DFT results

Al1 Ga2 Sb1 Se4 Te2 (R3m), 1:1 superlattice / r²SCAN+D3(BJ) (remark: doubtful: the gap is so narrow that the bands may be inverted) / directionally averaged hole effective mass (harmonic mean): 0.848 m0
Bi1 In1 O3 (P6_3/mmc) / r2SCAN meta-GGA / directionally averaged hole effective mass (harmonic mean): 1.347 m0
La1 O8 Ta2 Y1 (P2), 1:1 superlattice / r²SCAN-L / directionally averaged hole effective mass (harmonic mean): 2.301 m0
H1 Nb1 S1 Se1 (P3m1), 3:3 superlattice / r²SCAN+D3(BJ) / directionally averaged hole effective mass (harmonic mean): 1.060 m0 / Voigt–Reuss–Hill shear modulus: 36.92 GPa / Hill Young's modulus EH: 91.15 GPa / Poisson's ratio νH in the Hill approximation: 0.234
Ga1 In3 S2 Se1 Te1 (Pm), 1:1 superlattice / MS0 / directionally averaged hole effective mass (harmonic mean): 0.473 m0
SrMgPH (P-6m2) / r2SCAN meta-GGA (remark: doubtful: the cell's symmetry or starting geometry may have kept it from a lower structure) / directionally averaged hole effective mass (harmonic mean): 0.422 m0
Li2TaNbFe2Sn2 (P-4m2), 1 + 1 superlattice / DFT (PBEsol) / directionally averaged hole effective mass (harmonic mean): 0.928 m0
La4 S3 Se3 (Pm), 1:1 superlattice / r2SCAN meta-GGA / directionally averaged hole effective mass (harmonic mean): 0.861 m0 / 50th-percentile optical transition energy: 5.447 eV
S1 Se1 Sn1 (I2_12_12_1), 1:1 superlattice / WC (remark: doubtful) / directionally averaged hole effective mass (harmonic mean): 0.591 m0
Cs1 Lu1 Te2 (R-3m) / HSE06 hybrid DFT / directionally averaged hole effective mass (harmonic mean): 0.328 m0
Ba2H2O2BrCl (P3m1), 1 + 1 superlattice / DFT (PBEsol) (remark: doubtful) / directionally averaged hole effective mass (harmonic mean): 3.522 m0
Ba2Sr2SbBiO (I4mm), 1 + 1 superlattice / vdW-DF-cx / directionally averaged hole effective mass (harmonic mean): 0.240 m0
As1 Ca1 P1 Rb2 Sr1 (Pmm2), 1:1 superlattice / BEEF-vdW / directionally averaged hole effective mass (harmonic mean): 1.083 m0 / Voigt–Reuss–Hill shear modulus: 9.55 GPa / Hill Young's modulus EH: 24.69 GPa / max. Γ phonon freq. (computed cell): 214.8 cm^-1 / Poisson's ratio νH in the Hill approximation: 0.293 / polycrystalline P-wave velocity: 3.300 km/s
S1 Se1 Sn2 (Pm), 3:3 superlattice / r²SCAN+rVV10 / directionally averaged hole effective mass (harmonic mean): 0.154 m0
wurtzite-derived Mg2SbN3 (Cmc2_1) / r2SCAN meta-GGA / directionally averaged hole effective mass (harmonic mean): 0.547 m0
As1 Ga2 P1 (Pmc2_1), 1:1 superlattice / r2SCAN meta-GGA / directionally averaged hole effective mass (harmonic mean): 0.238 m0